DFT results

At the r2SCAN+rVV10 level, a free-standing (010) slab of antipolar orthorhombic (Pbca) HfO2 with 6 cation layers (indexed on a 10.0 × 5.2 × 5.0 Å cell, at +1.5% biaxial strain, bare) (remark: not checked against measurements) shows a mean bond length in cation layer 1 (counted from the surface, mean of both faces) of 2.039 Å, a mean bond length in cation layer 2 (counted from the surface, mean of both faces) of 2.123 Å and a mean bond length in cation layer 3 (counted from the surface, mean of both faces) of 2.138 Å. According to r2SCAN+rVV10, a t-ZrO2 (110) slab in vacuum (P42/nmc, 8 cation layers) (indexed on a 3.6 × 3.6 × 5.2 Å cell, in-plane lattice relaxed, with areas as cut, bare) (remark: not checked against measurements) has a mean bond length in cation layer 1 (counted from the surface, mean of both faces) of 2.064 Å, a mean bond length in cation layer 2 (counted from the surface, mean of both faces) of 2.142 Å, a mean bond length in cation layer 3 (counted from the surface, mean of both faces) of 2.164 Å and a mean bond length in cation layer 4 (counted from the surface, mean of both faces) of 2.161 Å.